DFT results

DFT-r2SCAN run on As on the Si site at the (110) twin boundary in MnP-type NiSi, segregation site: most open Si, boundary area per solute atom = 0.68 nm² (remark: not checked against measurements) finished: ΔE_seg from a substitutional site in bulk NiSi (negative = attractive) = -0.16 eV